First-principles data

[DFT-PBE] Al1 As1 Ni1 Pt1 (space group No. 31): cell parameter a = 3.703 angstrom, unit-cell edge length b = 5.554 angstrom, cell length c = 5.914 angstrom, density = 9.713 g/cm^3, average distance from each atom to its closest neighbor = 2.464 angstrom, minimum interatomic distance = 2.441 angstrom
[PBE+D3(BJ)] ordered MoS1.5Se0.5 (space group No. 164), substitutional iodine impurity at the selenium site, 1 out of 6: cell parameter a = 3.183 angstrom, cell length c = 24.63 angstrom, mean dopant-site bond length (CN = 3) = 2.770 angstrom, per-atom volume change ΔV/V_0 = 0.989 %
[DFT-PBE] Br8 Ca1 Cd2 Sr1, freestanding sheet: cell parameter a = 4.247 angstrom, unit-cell edge length b = 7.317 angstrom, average distance from each atom to its closest neighbor = 2.860 angstrom, thickness d from the bottommost to the topmost atom = 3.207 angstrom, average distance from Ca to its 6 nearest neighbors = 2.923 angstrom, average distance from Sr to its 6 nearest neighbors = 3.053 angstrom
[DFT-PBE] Sr5Ca3 (space group I4/mmm), La substituting for Ca (next to 2 Ca and 10 Sr), 1 in 12: cell parameter a = 8.303 angstrom, mean dopant-site bond length (CN = 12) = 4.098 angstrom, per-atom volume change ΔV/V_0 = -0.409 %
[PBE+D3(BJ)] Hf1 S3 Se1 Sn1 (space group No. 156), substitutional chlorine impurity at the sulfur site (site 2 of 3), 1 out of 12: cell parameter a = 3.661 angstrom, cell length c = 11.79 angstrom, mean dopant-site bond length (CN = 3) = 2.667 angstrom, per-atom volume change ΔV/V_0 = -0.256 %
[DFT-r2SCAN] S3 Se1 Te1 Zn5 (space group No. 44): cell parameter a = 3.967 angstrom, unit-cell edge length b = 3.968 angstrom, cell length c = 27.73 angstrom, density = 4.791 g/cm^3, average distance from each atom to its closest neighbor = 2.400 angstrom, minimum interatomic distance = 2.358 angstrom
[DFT-r2SCAN] β-lanthanum metal: cell parameter a = 5.275 angstrom; vs experiment: a = 5.307 Å (cF4)
[DFT-PBE] Al1 O6 Pb2 Ta1 (space group No. 123), substitutional ruthenium impurity at the tantalum site, 1 out of 4: cell parameter a = 3.963 angstrom, cell length c = 7.925 angstrom, mean dopant-site bond length (CN = 6) = 1.965 angstrom, per-atom volume change ΔV/V_0 = -0.930 %
[r²SCAN+D3(BJ)] Cd1 P1 Se3 (space group No. 148), substitutional sulfur impurity at the phosphorus site, S doping level: 25%: cell parameter a = 6.567 angstrom, cell length c = 19.83 angstrom, mean dopant-site bond length (CN = 4) = 2.357 angstrom, per-atom volume change ΔV/V_0 = -0.011 %
[DFT-r2SCAN] SnGe (space group Imm2), As substituting for Ge (site 2 of 5), 10% As: cell parameter a = 4.370 angstrom, unit-cell edge length b = 4.353 angstrom, cell length c = 30.70 angstrom, mean dopant-site bond length (CN = 4) = 2.714 angstrom, per-atom volume change ΔV/V_0 = 1.233 %
[DFT-PBEsol] Ag4 In1 Mg3 (space group No. 166), substitutional gold impurity at the silver site (14-fold site), 1 out of 16: cell parameter a = 4.660 angstrom, cell length c = 22.90 angstrom, mean dopant-site bond length (CN = 14) = 3.034 angstrom, per-atom volume change ΔV/V_0 = -0.099 %
[DFT-PBE] ordered Sc0.25Al0.75N (space group No. 25), substitutional silicon impurity at the aluminum site (site 1 of 2), Si doping level: 8.33%: cell parameter a = 3.170 angstrom, unit-cell edge length b = 6.440 angstrom, cell length c = 4.494 angstrom, mean dopant-site bond length (CN = 4) = 1.794 angstrom, per-atom volume change ΔV/V_0 = -1.008 %
[DFT-PBE] Ca1 O6 Pb1 Ti2 (space group No. 121): cell parameter a = 5.503 angstrom, cell length c = 7.932 angstrom, density = 6.070 g/cm^3, average distance from each atom to its closest neighbor = 2.093 angstrom, average distance from Ti to its 6 nearest neighbors = 1.980 angstrom
[DFT-PBEsol] Nb1 Ru2 Ti1 (space group No. 123): cell parameter a = 3.056 angstrom, cell length c = 6.310 angstrom, density = 9.661 g/cm^3, average distance from each atom to its closest neighbor = 2.651 angstrom, minimum interatomic distance = 2.625 angstrom
[DFT-PBE] L12 Fe3Pt (space group Pm-3m): cell parameter a = 3.746 angstrom, density = 11.46 g/cm^3, average distance from each atom to its closest neighbor = 2.649 angstrom, minimum interatomic distance = 2.649 angstrom; vs experiment: a = 3.73 Å (L1_2 cubic)
[DFT-PBE] Hf5 N8 Si1 (space group No. 216): cell parameter a = 8.908 angstrom
[DFT-PBEsol] Ca1 Pt5 (space group No. 191): cell parameter a = 5.310 angstrom, cell length c = 4.377 angstrom; vs experiment: a = 5.322, c = 4.368 Å (Cu5Ca type)
[DFT-PBEsol] 4H-zinc monosulfide: cell parameter a = 3.780 angstrom, cell length c = 12.37 angstrom; vs experiment: a = 3.82, c = 12.48 Å (4H)
[DFT-PBEsol] Ge1 Mg2 O6 Sn1 (space group No. 146), substitutional indium impurity at the magnesium site (site 2 of 2), 1 out of 8: cell parameter a = 5.188 angstrom, cell length c = 13.96 angstrom, mean dopant-site bond length (CN = 6) = 2.188 angstrom, per-atom volume change ΔV/V_0 = 2.901 %
[DFT-PBEsol] Sn2GeSeTe2 (space group P3m1), Bi substituting for Sn (next to 6 Te), 1 in 8: cell parameter a = 4.264 angstrom, cell length c = 10.71 angstrom, mean dopant-site bond length (CN = 6) = 3.169 angstrom, per-atom volume change ΔV/V_0 = 0.614 %
[PBE+D3(BJ)] Mo1 Re1 S4 (space group No. 8): cell parameter a = 12.15 angstrom, unit-cell edge length b = 3.119 angstrom, cell length c = 5.461 angstrom, density = 6.662 g/cm^3, average distance from each atom to its closest neighbor = 2.386 angstrom, β angle of the conventional unit cell = 98.71 deg
[PBE+D3(BJ)] Hf3 S2 Se3 Te1 (space group No. 156): cell parameter a = 3.685 angstrom, cell length c = 18.31 angstrom
[DFT-PBEsol] 211 MAX phase vanadium aluminium carbide: cell parameter a = 2.879 angstrom, cell length c = 13.03 angstrom, density = 5.003 g/cm^3, average distance from each atom to its closest neighbor = 2.177 angstrom, minimum interatomic distance = 1.997 angstrom; vs experiment: a = 2.91, c = 13.19 Å (MAX phase), density = 4.81 g/cm³ (polycrystal)
[DFT (LDA)] ordered In0.75Ga0.25Te (space group No. 121): cell parameter a = 8.194 angstrom, cell length c = 6.805 angstrom, density = 6.720 g/cm^3, average distance from each atom to its closest neighbor = 2.852 angstrom, minimum interatomic distance = 2.647 angstrom